r²SCAN gives the Fe_{Ga}–H_{i} pair in wurtzite GaN (charge 0, Cs symmetry, atom: the defect's H, with 1 N and 1 Fe as neighbours) a maximum eigenvalue of the atom's 3×3 on-site Hessian block (all other atoms frozen) of 34.9 eV/Å², an on-site force constant along the intermediate principal axis (all other atoms fixed) of 2.68 eV/Å², a self-force constant along the softest principal axis with the rest of the lattice frozen of 2.55 eV/Å² and a harmonic zero-point energy difference (H minus D) of 84 meV. r²SCAN gives Si on C's site next to vanadium (V, which isn't a vacancy) on Si's site in 4H-SiC (P63mc) (4H polytype, charge +2, Cs symmetry, atom: the defect's Si, with 3 C and 1 V as neighbours) a maximum eigenvalue of the atom's 3×3 on-site Hessian block (all other atoms frozen) of 46.9 eV/Å², an on-site force constant along the intermediate principal axis (all other atoms fixed) of 17.5 eV/Å² and a self-force constant along the softest principal axis with the rest of the lattice frozen of 10.6 eV/Å². r²SCAN predicts that the B_{Si}–C_{Si} pair in beta-Si3N4 (charge +1, Cs symmetry, atom: the defect's B, with 4 N as neighbours) (remark: further local modes may be missing) has a maximum eigenvalue of the atom's 3×3 on-site Hessian block (all other atoms frozen) of 22.7 eV/Å², an on-site force constant along the intermediate principal axis (all other atoms fixed) of 22.3 eV/Å² and a self-force constant along the softest principal axis with the rest of the lattice frozen of 15.9 eV/Å². r²SCAN predicts that the F_{O}–H_{i} pair in HfO2 (Pca2_1) (charge 0, at a 3-fold site of O, C1 symmetry, atom: the defect's F, with 1 H, 4 Hf and 5 O as neighbours) has a maximum eigenvalue of the atom's 3×3 on-site Hessian block (all other atoms frozen) of 15.2 eV/Å², an on-site force constant along the intermediate principal axis (all other atoms fixed) of 7.19 eV/Å² and a self-force constant along the softest principal axis with the rest of the lattice frozen of 5.71 eV/Å². r²SCAN gives the N_{O}–Zr_{Si} pair in quartz (SiO2) (P3_221) (charge +2, C1 symmetry, atom: the defect's N, with 1 O, 1 Si and 1 Zr as neighbours) a maximum eigenvalue of the atom's 3×3 on-site Hessian block (all other atoms frozen) of 55.6 eV/Å², an on-site force constant along the intermediate principal axis (all other atoms fixed) of 19.8 eV/Å² and a self-force constant along the softest principal axis with the rest of the lattice frozen of 6.17 eV/Å². r²SCAN predicts that the Te_{Si}–O_{i} pair in diamond cubic Si (charge 0, Cs symmetry, atom: the defect's O, with 2 Si as neighbours) (remark: a nearby empty level may soften the modes too much) has a maximum eigenvalue of the atom's 3×3 on-site Hessian block (all other atoms frozen) of 60.2 eV/Å², an on-site force constant along the intermediate principal axis (all other atoms fixed) of 3.12 eV/Å² and a self-force constant along the softest principal axis with the rest of the lattice frozen of 1.26 eV/Å². r²SCAN predicts that the C_{Al}–F_{O} pair in alpha-Al2O3 (charge 0, C1 symmetry, atom: the defect's F, with 3 Al as neighbours) has a maximum eigenvalue of the atom's 3×3 on-site Hessian block (all other atoms frozen) of 15.9 eV/Å², an on-site force constant along the intermediate principal axis (all other atoms fixed) of 9.54 eV/Å² and a self-force constant along the softest principal axis with the rest of the lattice frozen of 6.32 eV/Å².